Simulation summary

Q: What does r2SCAN+D3(BJ) give for Te4O6Cl3F (P1)?
A: The electron effective mass is 0.69 m₀.